ωB97M-V//ωB97X-D3(BJ) run on gas-phase dissociation AlMe3(PH3) → AlMe2(PH3) + CH3 (remark: not checked against measurements) finished: D_0 = 3.67 eV
DFT-HSE06 run on corundum (Al₂O₃), hafnium dopant on an aluminum site (Hf_Al), spin magnetic moments of 0 and 1 μB in charge states -1 and -2, respectively (remark: such values missed their lab check) finished: relaxation energy in charge state -1, from the equilibrium geometry of charge state -2 = 1.45 eV, Huang–Rhys factor for lattice relaxation after the charge-state change -2 → -1, evaluated in charge state -1 = 29, effective phonon energy ħΩ in charge state -1, along the -1/-2 configuration coordinate = 41 meV, relaxation energy in charge state -2, from the equilibrium geometry of charge state -1 = 1.12 eV, Huang–Rhys factor for lattice relaxation after the charge-state change -1 → -2, evaluated in charge state -2 = 23, effective phonon energy ħΩ in charge state -2, along the -1/-2 configuration coordinate = 37 meV
CCSD(T)//ωB97X-D3(BJ) run on SH⁻ formation via the gas-phase ion-pair process Bi(SH) + e → SH⁻ + Bi⁺ + e (remark: not checked against measurements; an atom's spin-orbit lowering may be too small) finished: thermodynamic threshold (T = 0 K) = 7.18 eV
scalar-relativistic MP2 run on an isolated pair of neutral Na and In atoms, lowest electronic state found, relative to the separate atoms (remark: not checked against measurements) finished: interatomic potential energy U(r) at r = 0.2 Å = 9783.2 eV, interatomic potential energy U(r) at r = 0.25 Å = 6013.2 eV, interatomic potential energy U(r) at r = 0.3 Å = 3962.6 eV, interatomic potential energy U(r) at r = 0.35 Å = 2765.4 eV, interatomic potential energy U(r) at r = 0.4 Å = 1984.5 eV, interatomic potential energy U(r) at r = 0.45 Å = 1434.1 eV
ωB97M-V//ωB97X-D3(BJ) run on gas-phase dissociative electron attachment e⁻ + InMeI → InMe + I⁻ (remark: not checked against measurements) finished: thermodynamic threshold (T = 0 K) = -1.34 eV
transition-state theory on ωB97M-V//r²SCAN+rVV10 run on amorphous Ta₂O₅ surface bearing 4.7 OH groups per nm², bis(ethylcyclopentadienyl)ruthenium adsorbed on a full inhibitor layer of (dimethylamino)trimethylsilane (bound by SiMe3(NMe2) + H* → SiC3H9* + C2H7N; 3.9 per nm²), 1.27 nm² surface unit cell (remark: not checked against measurements; crowded by its periodic images; one patch of a glass that a learned potential made; the slab has a lower form; with estimated vibrations) finished: Arrhenius E_des for intact molecular desorption at 250 °C = 0.80 eV, 150 °C rate constant for desorption as the intact molecule, as log10(k/s⁻¹) = 8.6, 250 °C rate constant for desorption as the intact molecule, as log10(k/s⁻¹) = 10.5, 350 °C rate constant for desorption as the intact molecule, as log10(k/s⁻¹) = 11.7
DFT-r2SCAN run on bixbyite In2O3 [Ia-3], vacancy of In next to interstitial H, charge -2, on the In site with 6 O at 2.13 to 2.23 Å, atom: O with 1 H at 0.99 Å and 3 In at 2.21 to 2.32 Å, 1.0 Å from the defect finished: net Bader charge on O in the ground state = -1.35 e, Bader charge difference Δq of O (defective minus pristine crystal) = -0.06 e
LDA on PBEsol geometries run on Rh₂Si [#62], atomic site-swapping disorder, long-range order parameter S = 0.74, with 1 fully ordered and 0 fully disordered (remark: the perfect host distorts too) finished: density of states at the Fermi level = 0.76 states/(eV atom), E − E_perfect per atom = 0.191 eV atom⁻¹